{"compound": "baddeleyite (zirconium(IV) oxide)", "system": "Nb–F defect pair (Nb(Zr)–F(i)), charge -2, spin 1, about C1 symmetry, nucleus: F with 3 Zr at 2.20 to 2.40 Å and 5 O at 2.30 to 2.53 Å, part of the defect, 3.28 Å from the atom with the most spin", "method": "HSE06 hybrid DFT", "net spin within the atom's Voronoi cell [electrons]": 0.007, "p-orbital spin population in the atom's PAW sphere [electrons]": 0.001}
{"compound": "(101)-oriented alpha-cristobalite SiO2 with a silanol number of 4.9 OH/nm2 (all single silanols)", "system": "reaction O-SnBr3* + NH3 → O-SnBr2(NH2)* + HBr (co-reactant's ligand exchange; following O-H* + SnBr4 → O-SnBr3* + HBr; the grafted Sn is bonded to one O of the surface), 1.63 nm² cell", "method": "rev-vdW-DF2//r2SCAN+rVV10", "remark": "r2SCAN+rVV10 missed its lab check on barriers", "intrinsic activation energy (adsorbed state to transition state) [eV]": 1.39, "TS energy relative to isolated reactants [eV]": 0.26, "ΔE‡_rev (adsorbed products → TS) [eV]": 0.02, "overall energy barrier including desorption (largest rise from any state to a subsequent one) [eV]": 1.83}
{"compound": "uncovered InP(110) surface", "system": "reaction H2S → SH* + H* (dissociative adsorption), 1.47 nm² cell", "method": "r2SCAN+rVV10", "R(H-P) in the transition-state geometry, new bond [angstrom]": 1.65, "R(S-In) in the transition-state geometry, new bond [angstrom]": 2.60, "R(H-S) in the transition-state geometry, bond broken [angstrom]": 1.81, "lower limit of the transition-state imaginary frequency [1/cm]": 806}
{"compound": "orthorhombic AlZr", "space_group": "Cmcm", "system": "O at a vacancy of Al near Al on Zr's site", "method": "r2SCAN + defect scattering theory", "remark": "not checked against measurements; may depend on the cell's size", "average residual resistivity per at.% over crystal directions, dilute limit [μΩ cm per at.%]": 80.1, "residual resistivity increase per at.% of defects along [100], dilute limit [μΩ cm per at.%]": 34.3, "dilute-limit defect resistivity per at.% for current along b [μΩ cm per at.%]": 107, "c-axis residual resistivity per atomic percent in the dilute limit [μΩ cm per at.%]": 99.4}
{"compound": "monoclinic HfO2", "space_group": "P21/c", "system": "S on O's site next to a vacancy of O, on the O site with 3 Hf neighbours at a mean 2.08 Å and the O site with 3 Hf neighbours at a mean 2.08 Å, net spin 0 μB at charge +2 and 1 μB at charge +1, in a metastable form at charge +1", "method": "r2SCAN meta-GGA", "remark": "it has rearranged away from the named sites; the host also self-traps holes; such energies were too low in their lab check", "classical (Franck-Condon) emission energy for radiative hole capture at charge +1 [eV]": 2.43, "vertical photoionisation energy for hole release from charge state +2 [eV]": 4.42}
{"compound": "amorphous 1:1:4 indium-gallium-zinc oxide", "system": "O atom (bonded to 1 Ga and 2 Zn; 3.73 Å from the defect) at interstitial H (charge +1; as a hydroxyl; nearest metals Zn at 2.4 Å, Ga at 2.4 Å, Zn at 2.6 Å, In at 2.7 Å and Ga at 3.3 Å)", "method": "LAK on r2SCAN geometries", "remark": "such values missed their lab check; a learned potential made the glass; includes a lasting rearrangement of the glass", "C_Q(¹⁷O) [MHz]": 4.07}
{"compound": "vacant Al site near the interface of SiO2 on both polar faces of Al0.25Ga0.75N", "system": "5.8 Å into the Al0.25Ga0.75N from interface 1, the metal face, (0001), of Al0.25Ga0.75N against SiO2, at a site bonded to 4 N, Fermi level at the VBM of Al0.25Ga0.75N, against fcc Al", "method": "HISS", "remark": "one site in one model; the defect moves or rebonds away from this site; not converged with the cell's size; an unsure charge correction; a hybrid's energy for a metal is a doubtful reference; not checked against measurements", "ΔEf, charge state +4 [eV]": 4.84, "ΔEf, charge state +3 [eV]": 5.56}
{"compound": "V_O in a-In-Mg-O (In:Mg = 5:1)", "system": "mean over 11 sites with 3 In + 1 Mg around the O site", "method": "HSE06 hybrid DFT", "remark": "a learned potential made the glass; not checked against measurements; the RPA puts such levels lower in energy; leaves out sites that trap nothing; some of its traps are shallow in r2SCAN, and may ionise in a larger cell", "(0/2+) defect level below the bottom of the conduction band [eV]": -0.55, "EC − ε(+2/0) after any downhill hop in each charge state [eV]": -0.74, "+2/0 transition level below the conduction band, with both charges kept at one site [eV]": -0.27}
{"compound": "bixbyite diindium trioxide", "space_group": "Ia-3", "system": "Mg–Ti defect pair (MgIn–TiIn), charge +1, spin 1/2, on the In site with 6 O at a mean 2.18 Å and the In site with 6 O at a mean 2.19 Å, about C1 symmetry, nucleus: O with 1 Ti at 1.93 Å, 1 In at 2.36 Å and 1 Mg at 2.48 Å, with the most spin", "method": "r2SCAN on HSE06 geometries", "remark": "a lower, rearranged state exists", "¹⁷O nuclear quadrupole coupling e²Qq/h [MHz]": -8.86, "net spin within the atom's Voronoi cell [electrons]": 0.590}
{"compound": "amorphous-phase Ga2O3", "system": "O atom (bonded to 3 Ga; 2.29 Å from the defect) at interstitial H (charge -1; as a hydroxyl; nearest metals Ga at 2.4 Å, Ga at 2.5 Å, Ga at 2.8 Å, Ga at 3.0 Å and Ga at 3.0 Å)", "method": "r2SCAN meta-GGA", "remark": "not checked against measurements; a learned potential made the glass; metals trap two of the electrons; includes a lasting rearrangement of the glass; without the cell's charged background, about 0.2 eV higher per unit of positive charge; with the core hole its sign may differ", "O 1s BE shift (initial state only) vs. mean O BE of the defect-free film [eV]": 0.19, "initial-state ΔBE(O 1s) vs. the same atom without the defect [eV]": -0.40}
{"compound": "the gas-phase dissociation Te(tBu)Cl → Te(tBu) + Cl", "method": "CCSD(T)//ωB97X-D3(BJ)", "remark": "not checked against measurements", "BDE(0 K) [eV]": 2.70}
{"compound": "orthorhombic titanium monosilicide (TiSi)", "space_group": "Pnma", "system": "freestanding [001]-oriented nanowire, 0.82 nm in diameter,, 18 atoms per repeat, as Ti9Si9", "method": "r2SCAN meta-GGA", "remark": "magnetic here, unlike the bulk, perhaps spuriously; another spin state competes; another spin state is nearly tied, and may conduct very differently; a lower magnetic state may have been missed", "minimum atomic magnetic moment m_min (negative when opposite to the largest moment) [μ_B]": -0.32, "summed site magnetic moments Σm_i per 18-atom cell [μ_B]": 0.29}
{"compound": "amorphous 3:2:1 indium-gallium-zinc oxide", "system": "Ga atom (bonded to 6 O; to 5 O without the defect; 3.58 Å from the defect) at an O vacancy with one H 6.8 Å away (charge +1; as H on metal; the missing O was bonded to 2 In, 1 Ga and 1 Zn; the metals nearest to the vacant site are Zn at 1.9 Å, In at 1.9 Å, Ga at 2.3 Å, In at 2.5 Å and In at 3.4 Å)", "method": "r2SCAN meta-GGA", "remark": "not checked against measurements; a learned potential made the glass; includes a lasting rearrangement of the glass; without the cell's charged background, about 0.2 eV higher per unit of positive charge; with the core hole its sign may differ", "Ga 1s BE shift (initial state only) vs. mean Ga BE of the defect-free film [eV]": -0.51, "initial-state ΔBE(Ga 1s) vs. the same atom without the defect [eV]": -0.40}
{"compound": "In-Ga-O in the amorphous phase (In:Ga at. ratio 1:5)", "system": "O atom (bonded to 3 Ga at 1.90 to 1.93 Å), defect-free, quenched sample 5", "method": "HSE06 on r2SCAN geometries", "remark": "such values missed their lab check; a learned potential made the glass", "C_Q(¹⁷O) [MHz]": 5.20}
{"compound": "H interstitial near the interface between HfO2 and Ga-terminated GaAs(001)", "system": "0.7 Å into the amorphous HfO2 from interface 2, the lower cation-terminated (001) face of GaAs against HfO2, bonded to 1 O at charge +1, bonded to 1 O at charge -1", "method": "HISS", "remark": "one site in one model; one charge is only metastable; the H stays a proton, with its electrons on the stack's own atoms; the same calculation in HSE06 missed its lab check", "(+1/0) charge transition level above the VBM of GaAs [eV]": 2.17, "(+1/-1) charge transition level above the VBM of GaAs [eV]": 1.70}
{"compound": "rock-salt magnesium monoxide", "system": "B–Li defect pair (BMg–LiMg), charge +1, spin 1/2, about Cs symmetry, nucleus: B with 3 O at 1.39 to 1.42 Å, 2 Mg at 2.41 Å and 1 Li at 2.44 Å, part of the defect, 2.79 Å from the atom with the most spin", "method": "HSE06 hybrid DFT", "remark": "HSE06, which gave the structure, may spread the hole too far", "¹¹B quadrupolar coupling constant CQ [MHz]": 3.48, "quadrupolar asymmetry parameter ηQ": 0.14, "net spin within the atom's Voronoi cell [electrons]": -0.002, "p-orbital spin population in the atom's PAW sphere [electrons]": -0.001}
{"compound": "vapor-phase protonolysis CpRh(η⁴-C4H6) + HI → Rh(CH2CHCHCH2)I + CpH", "method": "PW6B95-D3(BJ)//ωB97X-D3(BJ)", "remark": "the same calculation in ωB97M-V missed its lab check on transition metals' reaction enthalpies", "enthalpy of reaction at 298 K [kJ mol⁻¹]": 65.3}
{"compound": "Re-for-Mo substitution in a freestanding 2H-phase MoS2 monolayer", "method": "dielectric-dependent range-separated hybrid r2SCAN", "remark": "a charge is only barely stable; such values missed their lab check", "(-/0) defect level below the bottom of the conduction band [eV]": 0.06}
{"compound": "bare Au(111)", "system": "Cl atom (in ClMoO2; bonded to Mo) of the adsorbed product of the step MoO2Cl2 → MoO2Cl* + Cl*, coverage 0.86 per nm²", "method": "r2SCAN ΔSCF on r2SCAN+rVV10 geometries", "remark": "not checked against measurements; the real surface's full reconstruction is left out; the product may have lower forms", "Cl 2p3/2 binding energy shift relative to Cl bonded to Mo in gas-phase MoO2Cl2 (work function of the adsorbate-free surface added) [eV]": -3.11, "Cl 2p3/2 BE shift, initial-state part (adsorbate-free surface WF added, reference: Cl bonded to Mo in gas-phase MoO2Cl2) [eV]": -0.66, "Cl 2p3/2 BE shift due to final-state effects, referenced to Cl bound to Mo in MoO2Cl2 vapor (WF of the adsorbate-free surface added to the BE) [eV]": -2.45}
{"compound": "wurtzite gallium mononitride", "space_group": "P63mc", "system": "Ca–P defect pair (CaGa–PN), net spin 0 μB at charge +1 and 1 μB at charge 0, in a metastable form at charge 0", "method": "DD-r2SCAN", "remark": "a lower electronic state was found; such values missed their lab check", "relaxation energy in charge state +1, from the equilibrium geometry of charge state 0 [eV]": 1.62, "relaxation energy in charge state 0, from the equilibrium geometry of charge state +1 [eV]": 2.37}
{"compound": "gas-phase reaction Hf(CH3O)3Cp + SiF(OH)(OSiH3)2 → Hf(OSiF(OSiH3)2)(CH3O)2Cp + CH3OH", "system": "second reactant: a molecular model of a silanol beside a fluoride; surface modeled: silica", "method": "transition-state theory with Eckart tunneling on ωB97M-V//ωB97X-D3(BJ)", "remark": "not checked against measurements; overstated, as the saddle lies below the reactants", "log10 of the per-collision reaction probability at 100 °C in the high-pressure limit": -2.3}
{"compound": "tetragonal niobium trialuminide (NbAl3)", "space_group": "I4/mmm", "system": "vacancy-mediated migration of Zr, on Al's site, paired with a vacancy of Al", "method": "RPBE on r2SCAN geometries", "remark": "not checked against measurements", "solute–vacancy binding energy (positive = attractive) [eV]": 0.15}
{"compound": "amorphous 1:2:1 indium-gallium-zinc oxide", "system": "O atom (bonded to 2 In, 1 Ga and 1 Zn; 3.49 Å from the defect) at interstitial H (charge -1; as a hydroxyl; nearest metals In at 2.5 Å, Zn at 2.6 Å, In at 2.7 Å, In at 2.7 Å and Zn at 2.8 Å)", "method": "r2SCAN meta-GGA", "remark": "not checked against measurements; a learned potential made the glass; it may ionize in a larger cell; metals trap two of the electrons, and in HSE06 such forms are almost never as stable as charge +1; includes a lasting rearrangement of the glass; without the cell's charged background, about 0.2 eV higher per unit of positive charge; with the core hole its sign may differ", "O 1s BE shift (initial state only) vs. mean O BE of the defect-free film [eV]": -0.05, "initial-state ΔBE(O 1s) vs. the same atom without the defect [eV]": 0.38}
{"compound": "clean (110) surface of tantalum", "system": "Si atom (bonded to N and 3 C; one of 2 alike) of intact adsorbed SiMe3(NHSiMe3), coverage 0.81 per nm²", "method": "PBEsol ΔSCF on r2SCAN+rVV10 geometries", "remark": "its lab check passed, but had no case like this", "Si 2p3/2 core-level binding energy relative to EF (calibrated against one experimental peak) [eV]": 101.32}
{"compound": "bare Mo(110)", "system": "band of the rock of CH3 bonded to Si (mixed with the rock of CH3 bonded to Mo and Si; the lower in wavenumber of 2 such; one mode per cell) at the reacting site after the step SiHMe3 → SiMe3* + H*, 1.1 nm² cell", "method": "r2SCAN+rVV10", "remark": "not checked against measurements; the product may have lower forms", "IR band intensity per simulation cell (electric field along the surface normal) [km/mol]": 0.6}
{"compound": "Al(N(CH3)2)3 adsorbed on Al-terminated θ-CuAl2(001) precovered with 2.2 hfac per nm²", "system": "1.83 nm² cell, hfac: hexafluoroacetylacetonate", "method": "optB88-vdW//rev-vdW-DF2", "remark": "the same calculation in rev-vdW-DF2 missed its lab check on clean surfaces; the surface itself rearranges; the layer rearranges into a higher form than its reference, and a lower one may exist; the layer has a lower arrangement that the search missed; the search may have missed a lower arrangement of the layer; it binds differently on the clean surface", "coverage-induced change in adsorption energy from the clean surface (positive if weaker) [eV]": 1.07}
{"compound": "beta-trisilicon tetranitride", "system": "P–Ti defect pair (PSi–TiSi), in its lowest form at each charge", "method": "DD-r2SCAN", "remark": "not checked against measurements", "defect relaxation volume for q = 0 [Å^3]": 6.0}
{"compound": "4H-SiC", "space_group": "P63mc", "system": "Ga on Si's site next to O on C's site, 4H polytype, charge -1, on the C site with 4 Si at 1.89 Å and the Si site with 4 C at 1.89 to 1.90 Å", "method": "r2SCAN meta-GGA", "Bader charge on a single Si atom at 4.1 Å from the defect centre [e]": 2.77}
{"compound": "bare AlN(10-10)", "system": "C atom (in C8H24N4Ta; bonded to 3 H and N; C-N 1.48 Å; one of 6 alike) of reacted Ta(NMe2)5 (split into C8H24N4Ta (on Al and N) and C2H6N (on Al)), coverage 0.59 per nm²", "method": "r2SCAN+rVV10", "remark": "other products may be lower", "d_min(C–H) [angstrom]": 1.09, "longest C–H bond [angstrom]": 1.10, "perpendicular height above the outermost heavy atom of the adsorbate-free substrate [angstrom]": 2.6}
{"compound": "reaction Ru(PhEt)(chd)* + O* → Ru(chd)* + cyclo[C(CH2CH3)(O)CHCHCHCHCH]* on Ru(0001) precovered with 5.0 O per nm²", "system": "1.59 nm² cell, PhEt: ethylbenzene, chd: 1,3-cyclohexadiene", "method": "rev-vdW-DF2", "remark": "this method missed its lab check on clean surfaces' barriers; only an estimate, as no saddle converged", "ETS − EIS, with the reactants adsorbed separately as the initial state [eV]": 2.39}
{"compound": "In-Ga-O in the amorphous phase (In:Ga at. ratio 2:1)", "system": "O atom (bonded to 1 In and 2 Ga; 3.82 Å from the defect) at an O vacancy (charge 0; the missing O was bonded to 1 In and 2 Ga; nearest metals Ga at 1.5 Å, In at 2.1 Å, Ga at 2.1 Å, In at 3.0 Å and In at 3.5 Å)", "method": "r2SCAN meta-GGA", "remark": "not checked against measurements; a learned potential made the glass; with the core hole its sign may differ", "O 1s BE shift (initial state only) vs. mean O BE of the defect-free film [eV]": 0.66, "initial-state ΔBE(O 1s) vs. the same atom without the defect [eV]": 0.00}
{"compound": "A-type lanthanum sesquioxide", "system": "La-site Ti (TiLa), net spin 1 μB at charge 0 and 0 μB at charge -1, in a metastable form at charge 0", "method": "HISS", "remark": "the spin is unsure; a lower electronic state was found; such values missed their lab check", "vertical photoionisation energy for electron release from charge state -1 [eV]": 1.86}